Compound	Space group	System	Method	Remark	Local moment on the Co atom (charge 0, in its PAW sphere) [μB]
cubic Al3 As4 In1	No. 215	Co at an interstitial site, ordered phase of the alloy	r²SCAN	a lower state may be missing	1.12